Calculated properties

According to r2SCAN+D3(BJ), C6H4BCl3N2Se (C2/m, no. 12) (P = 4.5 GPa) has a lowest zone-center optical phonon frequency (negative if imaginary) of 72.22 cm⁻¹.

At the PBEsol+D3(BJ) level, montroydite (HgO) (Pnma, no. 62) (under uniaxial strain of -0.75% in the [100] direction) (remark: doubtful: it relaxed to a cell whose proportions differ from the given one's by over 8%) shows a lowest zone-center optical phonon frequency (negative if imaginary) of 42.58 cm⁻¹.

According to PET-OMat-S (machine-learned potential), Zn6Pb2Se4Te3S (Fmm2, no. 42) has a lowest zone-center optical phonon frequency (negative if imaginary) of 23.06 cm⁻¹.

At the PET-MAD-S 1.6+D3(BJ) (machine-learned potential) level, C3H12GaN (R3m, no. 160) (P = 4 GPa) shows a lowest zone-center optical phonon frequency (negative if imaginary) of -192.6 cm⁻¹.